Within r²SCAN, the (110) surface plane of ZnGaON in Pca2$_{1}$ (terminated by ZnO over ZnO and, on the other side, terminated by GaN over ZnO) is found to have an average surface energy of the two slab faces of 1.53 J/m2 and a mean tensile surface stress averaged over in-plane directions of -1.0 N/m.

Within r²SCAN, the (110) surface plane of TiMoN$_{2}$ in P4/mmm (terminated by TiMoN$_{2}$ over TiMoN$_{2}$) is found to have a vacuum work function of 3.38 eV.

A vacant Cu site (Va$_\text{Cu}$) in AgCuAl$_{2}$Te$_{4}$ in I-42m was studied in DD-RSH-CAM, where its (-1/0) thermodynamic transition level above the valence band edge equals 0.07 eV and its (-1/0) thermodynamic transition level below the conduction band edge equals 1.73 eV.

Within r²SCAN, the (101) surface plane of BaCe$_{2}$ZnS$_{5}$ in I4/mcm (terminated by half a plane of S over S and Ce) is found to have a height of occupied surface states above the valence-band maximum (VBM) of 0.37 eV and a mean tensile surface stress (τ$_{11}$ + τ$_{22}$)/2 of 0.0 N/m.

Interstitial H in 3R-WS2 in R3m was studied in r2SCAN+rVV10 with HSE06 band edges, where its zero-phonon line for hole capture in charge state 0 equals 1.11 eV, its d$_{FC}$ (hole capture, initial charge state 0) equals 0.12 eV, its mean energy of the phonons coupled to hole capture by a centre of charge 0 equals 32 meV, its lower limit of the Huang-Rhys parameter for hole capture at q = 0 equals 3.6, its ΔE$_{b}$ (classical, nonradiative hole capture, q = 0) equals 2.08 eV and its peak photon energy emitted if hole capture by the 0 charge state is radiative equals 0.99 eV.

Within r2SCAN with HSE06 band edges, a Mg atom occupying an Y lattice site (Mg$_\text{Y}$) in YSc$_{2}$N$_{3}$ in P-3m1 (in the growth that favours it most) is found to have a defect formation energy with E$_{F}$ halfway between the VBM and CBM of 0.73 eV.

Ag vacancy in AgZnVO4 in I-4 was studied in HSE06 (remark: further charges may be stable), where its (-1/0) thermodynamic transition level above the valence band edge equals 0.77 eV and its (-1/0) thermodynamic transition level below the conduction band edge equals 3.00 eV.

RbTiO(PO4) in Pna21 was studied in r2SCAN with HSE06 band edges (remark: only lower bounds), where its n-type doping limit (E$_{CBM}$ − E$_{F}$) equals -0.27 eV.